precursor complex of the gas-phase HF + Si(O)(OSiH3)2 reaction yielding SiF(OH)(OSiH3)2, singlet; second reactant: a molecular model of a silanone, which is an Si=O; surface modeled: silica; ωB97M-V//ωB97X-D3(BJ) (remark: not checked against measurements); H(298 K) − ΣH(free reactants, 298 K) -56.4 kJ mol⁻¹